Simulation summary

HSE06 predicts that a statistically disordered mixed crystal of Si$_{1-x}$Ge$_x$ (x = 0.627) in #227 has a L-valley energy gap measured from the VBM of 1.26 eV.
HSE06 gives a statistically disordered mixed crystal of Cu$_{1.917}$Ag$_{1.083}$AsS$_4$ in #31 an energy gap E$_g$ from the VBM to the CB valley at k ≈ (0, 0, 0.34) of 1.26 eV, an energy gap to the conduction band edge at the zone-boundary point k = (0, 0, 0.5) of 1.33 eV and an energy gap E$_g$ from the VBM to the CB valley at k ≈ (0, 0.5, 0.25) of 1.45 eV.